First-principles data

HSE06-D3(BJ)//r²SCAN+rVV10 with a ωB97M-V cluster correction predicts that the etch step (*Ge)(*Si)GeCl2 + Cl(g) → (*Si)GeCl3 + *Ge• (Cl• breaking the Ge-Ge back bond; once the site has reacted with 1 Cl2) on Si0.5Ge0.5(100)(2×1) with one Cl per dimer atom (at a site where one Ge atom starts bonded to Cl at 2.18, Cl at 2.27, Si at 2.44, Ge at 2.53 Å, 1.22 nm² cell) (remark: r2SCAN+rVV10 missed its lab check on barriers; includes the strain of a crowded layer; one random arrangement of the alloy; semilocal DFT tends to lower or remove radicals' barriers; the saddle may be that of another motion) has an energy barrier from the adsorbed state of 0.10 eV and a transition-state energy relative to the final state, ETS − EFS of 1.94 eV.

r²SCAN with semicore states predicts that a Ga atom (bonded to 5 O at 1.84 to 2.03 Å) in a-In–Ga–Zn–O with cation ratio In:Ga:Zn = 1:4:1 (defect-free quenched configuration #4) (remark: such values missed their lab check; a learned potential made the glass) has a quadrupole interaction constant C_Q of the ⁷¹Ga nucleus of -9.4 MHz.

ωB97M-V/SMD//B3LYP-D4 gives the first transition state in the aqueous cleavage of the Si-O bond of Si(OH)3-OH by HF2⁻ (6 further explicit waters, etchant at 1 mol/L, associative path; at this point: Si-F forms) a Wiberg bond order between the central Si and the leaving O of 0.69, an IAO charge on the central Si atom of 1.91 e, an IAO charge on the leaving O of -0.89 e and a Wiberg index of the developing Si···F bond of 0.23.

r2SCAN predicts that Sn on Si's site next to a vacancy of Si in 3C-SiC (F-43m) (in the lowest form on its migration path) (remark: not checked against measurements) has an Ω_rel for q = +1 with EF at the valence-band maximum of -1.7 Å^3 and a charge-state +1 relaxation volume, Fermi level pinned to the conduction band edge of -2.2 Å^3.

ωB97M-V//ωB97X-D3(BJ) gives the gas-phase activation of HI by Rh(Me-amd)(CO)2 to give the oxidative addition product RhH(Me-amd)I(CO)2 (Me-amd: N,N'-dimethylacetamidinate) a κ_Eck at 100 °C for the highest-lying TS of 1, a κ_Eck at 200 °C for the highest-lying TS of 1, a κ_Eck at 300 °C for the highest-lying TS of 1 and a κ_Eck at 400 °C for the highest-lying TS of 1.

r²SCAN+rVV10 predicts that one S atom on free-standing monolayer 1H-MoS2 with O in place of one S of the upper face (at the transition state for passing through) (remark: bonds of the sheet break open; the guest pulls one of the sheet's atoms from its place; changing places with one of the sheet's atoms may be far easier) has a highest harmonic vibrational frequency of the guest (sheet fixed) of 549 cm-1 and a harmonic wavenumber ν̃ of the 2nd highest guest mode (rigid membrane) of 498 cm-1.

r²SCAN with semicore states predicts that an O atom (bonded to 1 In and 2 Ga at 1.83 to 2.02 Å) in amorphous In-Ga mixed oxide with a molar In-to-Ga ratio of 1:1 (defect-free quenched configuration #7) (remark: such values missed their lab check; a learned potential made the glass) has a C_Q(¹⁷O) of 5.19 MHz.

RPBE//rev-vdW-DF2 gives Co(CO)4 adsorbed on the Si-terminated CoSi2(111) surface pre-covered by 8.1 Cl nm⁻² (slab area 1.12 × 10⁻¹⁴ cm² per cell) (remark: the same calculation in rev-vdW-DF2 missed its lab check on clean surfaces; the surface itself rearranges) an energy of adsorption (negative = exothermic) of 0.17 eV.

HSE06 gives V_Ga near the SiO2/GaN(1-100) interface (0.6 Å from interface 2 on the GaN side, at a site with 3 N and 1 O nearest neighbours) (remark: one site in one model; includes a wider rearrangement of the stack; the carrier is trapped on other atoms nearby; not converged with the cell's size; this method missed its lab check) an effective correlation energy U_eff at charge state +2 of -0.46 eV, an effective correlation energy U_eff at charge state +1 of 1.86 eV and an effective correlation energy U_eff at charge state 0 of 0.87 eV.

r²SCAN with half a core hole gives an O atom (of a hydroxyl; neighbours Ga at 1.85 Å (which has 4 O), Ga at 1.88 Å (4 O); H at 1.028 Å; 1.03 Å from the defect) at interstitial H (charge +1; as a hydroxyl; nearest metals Ga at 2.4 Å, Ga at 2.5 Å, Ga at 2.5 Å, Zn at 2.6 Å and Zn at 2.7 Å) in amorphous Ga-Zn oxide (Ga:Zn = 1:1) (1 eV broadening, energy scale calibrated to ZnO's measured peak) (remark: such values missed their lab check; a learned potential made the glass) an O K-edge absorption onset at a cross section of 0.25 Mb of 534.37 eV, an E_centroid (O K-edge XAS, 528–548 eV) of 540.56 eV, a photon energy of the 1st of 2 absorption maxima at the oxygen K edge of 538.6 eV and an O K-edge absorption peak energy (2nd of 2 peaks) of 541.5 eV.

PBEsol on HSE06 geometries predicts that a C-for-O substitution adjacent to a W-for-Hf substitution in m-HfO2 (charge -2, spin 1, on the O site with 4 Hf at a mean 2.20 Å, about C1 symmetry, nucleus: Hf with 6 O at 2.06 to 2.28 Å and 1 C at 2.17 Å, 3.24 Å from the atom with the most spin) has a ∫(ρ↑ − ρ↓) dV over the atom's Voronoi cell of 0.048 electrons.

r2SCAN predicts that In at the Σ11 (332)[1-10] symmetric tilt grain boundary in fcc Cu (substituting for Cu 1.1 Å from the boundary plane, one solute atom per 1.20 nm²) (remark: this method missed its lab check) has an E_seg relative to a substitutional site in bulk Cu (negative if bound) of -0.41 eV.

harmonic transition-state theory on optB88-vdW//rev-vdW-DF2 predicts that the reaction Al(C2H5)2(EtCp)* → Al(C2H5)2* + (EtCp)* on Al/Ir-terminated IrAl(110) (remark: the same calculation in rev-vdW-DF2 missed its lab check on barriers; an adsorbate's ring lies on the surface, and has nearly left its metal) has a log10 kf(200 °C) in s⁻¹ of 6.5, a log10 kf(300 °C) in s⁻¹ of 7.8 and a log10 kf(400 °C) in s⁻¹ of 8.6.

r2SCAN predicts that a Ga atom (with a share of the trapped electrons; neighbours O at 1.87, 1.97 and 2.11 Å; nearest metal In at 2.64 Å; 1.78 Å from the defect) at an O vacancy (charge 0; the missing O was bonded to 2 In and 1 Ga; nearest metals In at 1.6 Å, Ga at 1.8 Å, In at 2.7 Å, Ga at 3.0 Å and Ga at 3.3 Å) in amorphous In-Ga mixed oxide with a molar In-to-Ga ratio of 1:2 (remark: such values missed their lab check; a learned potential made the glass) has a quadrupole interaction constant C_Q of the ⁷¹Ga nucleus of -34.8 MHz and an asymmetry parameter η of the electric field gradient tensor of 0.35.

ωB97M-V//r²SCAN+rVV10 predicts that the reaction GaCl3(g) → GaCl2* + Cl* (dissociative adsorption; GaCl2 goes to the As atom and Cl to the In atom) at two bonded surface atoms (bare In and bare As) on clean InAs(110) (1.57 nm² cell) (remark: not checked against measurements) has an adsorption energy before reaction (negative if bound) of -2.31 eV and a reaction energy from separated reactants to product of -1.85 eV.

LAK with a full core hole on r²SCAN geometries gives an O atom (neighbours Ga at 1.84 Å (which has 4 O), Zn at 1.91 Å (4 O), In at 2.00 Å (5 O)) in amorphous InGaZnO4 of low density (4.75 g/cm³) (defect-free, quenched sample 7, 1 eV broadening, energy scale calibrated to ZnO's measured peak) (remark: not checked against measurements; a learned potential made the glass) an O K-edge XANES peak height (absolute cross section, peak 1 of 3) of 0.82 Mb, an oxygen K-edge photoabsorption cross section at peak 2 of 3 of 0.82 Mb and an O K-edge absorption cross section at the 3rd of 3 peaks of 0.77 Mb.